Calculated properties

* theta-Al2O3 (space group C2/m), vacancy of Al next to a vacancy of O, charge -2, spin 1/2, on the Al site with 4 O at a mean 1.77 Å and the O site with 3 Al at a mean 1.83 Å, about Cs symmetry, nucleus: Al with 6 O at 1.81 to 2.08 Å, part of the defect, 7.49 Å from the atom with the most spin: PBEsol on HSE06 geometries (remark: the isotropic part lacks core polarization) isotropic component of the aluminum-27 hyperfine interaction 0.83 MHz, ²⁷Al dipolar hyperfine coupling b (A∥ = a_iso + 2b) 0.05 MHz